DFT results

Calculations on the gas-phase dissociative electron attachment e⁻ + AsMe2(NHMe) → AsMe(NHMe)⁻ + CH3 with CCSD(T)//ωB97X-D3(BJ) (remark: not checked against measurements) yield a thermochemical threshold at 0 K of 1.95 eV.
Calculations on the unimolecular decomposition of CCl$_{3}$Br(g) to CCl$_{3}$(g) and Br(g) with r²SCAN-D4//ωB97X-D3(BJ) (remark: not checked against measurements) yield a bond dissociation energy at 0 K of 2.08 eV.